DFT results

TaCrSiC3 in #156
functional: DFT-PBEsol
remark: without LO-TO splitting
maximum zone-center phonon frequency (no LO-TO splitting): 744 cm⁻¹

Ta3NbPt in #8
functional: PET-OMat-S (machine-learned potential)
average volume per atom: 17.6 A^3/atom

Ba3In2As3P in C2
functional: DFT-PBEsol
compression modulus: 41 GPa

CdI2-type TiTe2, +1.5% uniaxial strain along [1-100]
functional: HSE06+D3(BJ)
lowest zone-centre optic mode frequency (negative when imaginary): 113.0 cm⁻¹